Task: estimate the N12 result for ordered TiBr1.5Cl0.5I (Pm) (remark: doubtful: it includes the strain energy of another functional's geometry).
Answer: ΔH_mix relative to TiBr2I (Cmcm) and TiCl2I (Cmcm) -2.572 meV/atom